First-principles data

- WMo8 (I4/mmm, #139), +2.4% (100) biaxial strain: PET-MAD-S 1.6 (machine-learned potential) frequency of the lowest Γ-point optical mode (negative values denote imaginary frequencies) 95.98 cm⁻¹
- Sc3Ru2Rh (P-3m1, #164): optB88-vdW electronic DOS in a window of about ±0.4 eV centered on the Fermi energy 0.572 states/eV per atom